Computed values

Compound  Space group  Case  Theory  Strain along the (001) plane normal [%]
kesterite Cu₂ZnSnSe₄  I4̄, no. 82  ε_biax = -1.2% in the (001) plane  GGA-PBEsol  1.544